Computed values

r²SCAN predicts that the (102) surface of Ti2MoBe (P4/mmm) has a work function of 4.3 eV.
r²SCAN gives the (001) Sc4Nb4F27 surface (I4/mmm, tetragonal) a work function of 5.4 eV.
r2SCAN+rVV10 gives the (100) BaCuSi surface (P213, cubic) a work function of 3.0 eV.
r²SCAN gives a (110) slab of CoSn2 (cobalt distannide) (I4/mcm, tetragonal) a work function of 4.6 eV.
r²SCAN gives the (10-10) surface of Mg2PtGa (P63/mmc) a work function of 3.8 eV.
r²SCAN gives the (001) PrNiGa surface (P4/nmm, tetragonal) (no spin) a work function of 2.3 eV.
r2SCAN+rVV10 predicts that the (190) Zn3SbTe2 surface (Cmc21, orthorhombic) has a work function of 5.2 eV.
r²SCAN predicts that the (21-30) Sc2GaTe surface (P63/mmc, hexagonal) has a work function of 3.7 eV.